Calculated properties

We ran HISS on tungsten on gallium's site with extra hydrogen near the interface of amorphous SiO2 on amorphous InGaZnO4, model 2 (a-InGaZnO4 side of interface 1, d = 2.5 Å) (remark: one site in one model; shallow levels aren't counted; the passivant doesn't stay bonded at the defect; includes a wider rearrangement of the stack; its depth differs with its charge) and found that its lowest-formation-energy charge state with the Fermi level at the valence band edge of amorphous InGaZnO4 is 4 e and its stable charge state at the CBM of amorphous InGaZnO4 is 1 e.